First-principles data

Ti3TaRu3Co (P4mm, #99)
functional: HSE06 hybrid DFT
calculated band gap: 0.00 eV

Sr4MgZnSb4 (Cm), -0.75% biaxial strain in the (001) plane
functional: evGW0@r2SCAN
calculated band gap: 1.41 eV

Co3N (P6322)
functional: GGA-PBEsol
calculated band gap: 0.00 eV

PrFeSiGe (Amm2, #38)
functional: GGA-PBEsol
calculated band gap: 0.00 eV